DFT results

Calculations on YInSSe (space group R3m) with HISS yield a computed minimum direct band gap of 2.700 eV.
Calculations on InScAl3N5 (space group R3m) (+2.4% [0001] uniaxial strain) with HSE12 yield a computed minimum direct band gap of 2.911 eV, an E_strained − E_unstrained of 7.581 meV atom⁻¹ and a uniaxial stress (tension positive) of 8.398 GPa.